DFT results

According to DFT-r2SCAN, a neutral At interstitial in LaNiO6At (P312) (27-atom cell) (remark: doubtful) has a maximum change in position of a host atom of 0.697 Å.